r²SCAN+rVV10 with HSE06 band edges predicts that P-4m2 InGaAs2(100) [zincblende (110)] on I4/mmm CsAuCl3(112) has a valence band step from the substrate to the film of 0.884 eV and a conduction band step from the substrate to the film of 0.604 eV.
r²SCAN+rVV10 with HSE06 band edges predicts that the cubic Xe(100)/tetragonal ZnSnAs2(110) heterojunction, fit 4 has a valence band step from the substrate to the film of -2.98 eV and a conduction band step from the substrate to the film of 3.34 eV.